First-principles data

r2SCAN gives tetragonal Rh10NiPt (space group I4/mmm, tetragonal) a cell volume per atom of 13.7 A^3/atom.
PBEsol predicts that monoclinic ordered AgAlSe0.5S1.5 (space group C2, monoclinic) has a cell volume per atom of 21.5 A^3/atom.
PET-OMat-S (machine-learned potential) gives B19 WIr (space group Pmma, orthorhombic) (-0.75% biaxial strain in the (100) plane) a wavenumber of the lowest-lying optical phonon at the Brillouin zone centre (negative if imaginary) of 95.53 1/cm.
MACE-MPA-0 (machine-learned potential) predicts that cubic Sr2LaFeO6 (space group Fm-3m, cubic) (remark: not the ground state) has a bulk modulus B0 of 113 GPa.
LDA predicts that monoclinic ZrSc2Fe3Pt6 (space group C2/m, monoclinic) (remark: doubtful: it includes the strain energy of another functional's geometry) has an E_form of -0.73 eV atom⁻¹.
r2SCAN predicts that Hf2SnGeO8 (space group Cmmm) has a computed lowest direct bandgap of 2.647 eV.
PET-OMAD-S (machine-learned potential) predicts that hexagonal Ti4GaC2As (space group P-6m2, hexagonal) has a wavenumber of the lowest-lying optical phonon at the Brillouin zone centre (negative if imaginary) of 98.45 1/cm.
PBEsol predicts that BaSr2Mn2O8 (space group R3m) has a maximum zone-centre vibrational frequency of the computational cell of 868.1 1/cm and a maximum site-projected spin moment of 1.440 μ_B.